First-principles data

1. XeF$_2$ adsorbed on the hydroxylated bixbyite In$_2$O$_3$ (111) surface (3.4 bridging OH nm⁻²), intact molecule, surface coverage 0.56 nm^-2: r2SCAN+rVV10 (remark: at best metastable, as a reacted form is lower in r2SCAN+rVV10) shortest bond from adsorbate F to surface In 2.42 Å, largest adsorption-induced change in Xe-F bond length 0.049 Å